Calculated properties

Formula; Case; Theory; Remark; Result
amorphous In-Ga-Zn-O (In:Ga:Zn = 1:2:1); "Ga atom (bonded to 4 O; 3.93 Å from the defect) at interstitial H (charge -1; as a hydroxyl; nearest metals Zn at 2.3 Å, Zn at 2.4 Å, Ga at 2.5 Å, In at 2.7 Å and In at 3.0 Å)"; r2SCAN; "such values missed their lab check; a learned potential made the glass; metals trap two of the electrons, and in HSE06 such forms are almost never as stable as charge +1"; "nuclear quadrupole coupling constant C_Q of ⁷¹Ga 6.3 MHz; EFG tensor asymmetry 0.45"
substrate-free 1L 2H-MoTe2 containing an intralayer Te interstitial; -; HSE06; "the same atoms are lower as another defect; the spin is unsure; may be a broken-symmetry spin state; such sites, shapes and spins missed their lab check"; "total spin moment, charge state 0 0.0 μB; total spin moment, charge state -2 2 μB"
a-SiOCN containing 11 at.% H (Si40O40N18C10H14 cell); reaction Si-O + H2 → Si-H + H-O of one molecule with one Si-O bond, mean value for 3 representative bonds; rev-vdW-DF2 on r2SCAN+rVV10 geometries; "barely checked against measurements; the glass is a bond-switching model; probably about 0.2 eV too low, to judge by coupled cluster on molecules; at some sites the attacked bond doesn't fully break"; "saddle-point energy (isolated molecule + pristine glass taken as zero) 2.75 eV; activation barrier ΔE‡ referenced to the molecule's most stable precursor state at the bond 2.73 eV"
Cl at the asymmetric 52.2° grain boundary (3 -4 0)/(2 -11 10) (Σ75) in fcc Ir; lowest arrangement found, 3.61 solute atoms per nm²; PBEsol + Landauer transport; "the same calculation in r2SCAN missed its lab check on pure metals' clean boundaries; the solute changed the boundary's structure; a lower structure may exist"; "solute-induced increase in specific grain boundary resistance 0.15 fΩ m²; RA 0.722 fΩ m²; electron reflection coefficient R (mean), (3 -4 0) side incidence 59.9 %; electron reflection coefficient R (mean), (2 -11 10) side incidence 59.3 %; Landauer G/A 0.8254 ×10¹⁵ S/m²"